crystal  symmetry  case  experiment  functional  result
Mg5Rh2Pt  Pbam, orthorhombic  Ni_{Pt} defect, 1 in 4  -  r²SCAN  density of states N(E) averaged over approximately EF ± 0.4 eV 0.381 states/eV per atom
Sn3Si5C3Ge5  Pm, monoclinic  C_{Ge} (q = 0) defect (site 2 of 5), 32-atom cell  -  GGA-PBEsol  density of states N(E) averaged over approximately EF ± 0.4 eV 0.129 states/eV per atom
L12 FePd3  -  -  ordered moment 2.73 μB (Cu3Au type, for Fe, 300 K, neutron diffraction and magnetization)  r2SCAN+rVV10  density of states N(E) averaged over approximately EF ± 0.4 eV 0.719 states/eV per atom; spin polarisation of the electronic states near the Fermi level -42.47 %; largest atomic spin magnetic moment 3.585 Bohr magnetons
Hf2ScRh2In3  Ama2, orthorhombic  -  -  OFR2  density of states N(E) averaged over approximately EF ± 0.4 eV 0.530 states/eV per atom
Ta4IrPdNi2Si8  Cm, monoclinic  -  -  GAM  density of states N(E) averaged over approximately EF ± 0.4 eV 0.433 states/eV per atom
Pt5Se6Te4  P-1  neutral Pt vacancy (next to 6 Te), 30-atom cell  -  optB88-vdW  density of states N(E) averaged over approximately EF ± 0.4 eV 0.356 states/eV per atom
Ir2CuZn5  I4/mmm, tetragonal  Rh_{Ir} defect, 1 in 8  -  r2SCAN-L  density of states N(E) averaged over approximately EF ± 0.4 eV 0.339 states/eV per atom
Mo12Ir2PtAl  Pmm2, orthorhombic  Vac_{Mo} (q = 0) defect (next to 2 Ir, 10 Mo and 2 Pt), 32-atom cell  -  GGA-PBEsol  density of states N(E) averaged over approximately EF ± 0.4 eV 0.864 states/eV per atom
Cs2MoBr6  Fm-3m, cubic  Al_{Mo} defect, 1 in 4  -  r2SCAN+D3(BJ)  density of states N(E) averaged over approximately EF ± 0.4 eV 0.353 states/eV per atom; spin polarisation of the electronic states near the Fermi level 76.24 %; net spin magnetic moment per cell 5 Bohr magnetons; largest atomic spin magnetic moment 1.408 Bohr magnetons
HfPdGe  P31m, trigonal  Bi_{Ge} defect (next to 6 Hf and 3 Pd), 1 in 9  -  HSE  density of states N(E) averaged over approximately EF ± 0.4 eV 0.220 states/eV per atom
PtNi7Ge8  Cm, monoclinic  Ag_{Ni} defect (site 4 of 5), 1 in 14  -  DFT-LDA  density of states N(E) averaged over approximately EF ± 0.4 eV 0.351 states/eV per atom
HfNbSn2S8  Pm, monoclinic  -  -  HSE06+D3(BJ)  density of states N(E) averaged over approximately EF ± 0.4 eV 0.236 states/eV per atom
Ti3CuGa3  C2/m  -  -  MS1  density of states N(E) averaged over approximately EF ± 0.4 eV 0.679 states/eV per atom
Hf4ZrSe5Te5  P3m1, trigonal  Vac_{Hf} (q = 0) defect (site 2 of 4), 45-atom cell  -  DFT-LDA  density of states N(E) averaged over approximately EF ± 0.4 eV 0.256 states/eV per atom
MoVSe3Te  P3m1, trigonal  Bi_{V} defect, 1 in 4  -  rMS-RPBEl  density of states N(E) averaged over approximately EF ± 0.4 eV 0.328 states/eV per atom; spin polarisation of the electronic states near the Fermi level 20.29 %; net spin magnetic moment per cell 2.768 Bohr magnetons; largest atomic spin magnetic moment 1.307 Bohr magnetons
Mg2TaPt3  P4/mmm, tetragonal  -  -  r2SCAN+SOC  density of states N(E) averaged over approximately EF ± 0.4 eV 0.415 states/eV per atom
Li2NiCu9  P-3m1, trigonal  -  -  r²SCAN  density of states N(E) averaged over approximately EF ± 0.4 eV 0.350 states/eV per atom; ΔH_mix relative to LiCu3 (Pm-3m) and NiCu3 (Pm-3m) -12.23 meV/atom
Zr8N2O3  C2/m, monoclinic  Bi_{Zr} defect (next to 1 N and 3 O), 1 in 16  -  r2SCAN+SOC  density of states N(E) averaged over approximately EF ± 0.4 eV 0.429 states/eV per atom
NiAgS4  P2/c, monoclinic  S_{Ni} (q = 0) defect, 24-atom cell  -  BEEF-vdW  density of states N(E) averaged over approximately EF ± 0.4 eV 0.537 states/eV per atom
BaCaNi2Si2  P4mm, tetragonal  -  -  rev-vdW-DF2  density of states N(E) averaged over approximately EF ± 0.4 eV 0.707 states/eV per atom
TaWSSe3  Cm  P substituting for Se (site 1 of 6), 1 in 12  -  r²SCAN  density of states N(E) averaged over approximately EF ± 0.4 eV 0.321 states/eV per atom
Ag3ZnAl6  P-3m1, trigonal  Vac_{Al} (q = 0) defect (site 1 of 3), 40-atom cell  -  r²SCAN  density of states N(E) averaged over approximately EF ± 0.4 eV 0.330 states/eV per atom
TaNb2WCo8  P3m1, trigonal  Hf_{Nb} defect (next to 12 Co, 1 Nb and 3 W), 1 in 6  -  HSE  density of states N(E) averaged over approximately EF ± 0.4 eV 0.785 states/eV per atom
ZrTiTe4  P2/m, monoclinic  Te_{Ti} (q = 0) defect, 24-atom cell  -  rVV10  density of states N(E) averaged over approximately EF ± 0.4 eV 0.465 states/eV per atom